tetragonal LaGa$_{6}$Si [P4/mmm] by BEEF-vdW (remark: doubtful) → D(E) averaged from about 0.2 eV below to about 0.2 eV above E$_{F}$ 0.413 states/eV per atom
K2HgTe [Fm-3m] by hybrid DFT (HSE06) → V/N 36.8 A^3/atom